First-principles data

Task: estimate the DFT (r2SCAN) result for diffusion of interstitial Mg in hexagonal molybdenum monocarbide (P-6m2).
Answer: Bader charge of Mg (in the lowest state) 1.53 e, magnetic moment of Mg (in the lowest state) 0 μB, relaxation volume (in the lowest state) 14.8 Å³, shortest Mg-C distance (in the lowest state) 1.88 Å and shortest Mg-Mo distance (in the lowest state) 2.32 Å

Task: estimate the DFT (r2SCAN) result for diffusion of interstitial Mg in orthorhombic dinickel silicide (Pnma) (lattice parameters b < a < c).
Answer: Bader charge of Mg (in the lowest state) 1.63 e, magnetic moment of Mg (in the lowest state) 0 μB, relaxation volume (in the lowest state) 25.0 Å³, shortest Mg-Si distance (in the lowest state) 2.55 Å and shortest Mg-Ni distance (in the lowest state) 2.59 Å